Computed values

Ca3Ag3AsP2 in P-62m, No. 189, P-62m-ordered, unlike-pair fraction 44% by r²SCAN -> volumetric mass density 5.251 g/cc, mean NN distance 2.784 angstrom, unit-cell edge length a 7.097 angstrom, lattice constant c 8.419 angstrom
TiSiO4 in Pmc21 by GGA-PBEsol -> volumetric mass density 2.071 g/cc, mean NN distance 1.681 angstrom, unit-cell edge length a 5.624 angstrom, unit-cell parameter b 7.634 angstrom, lattice constant c 5.228 angstrom, mean bond length between the Ti site and its 4 nearest neighbours 1.800 angstrom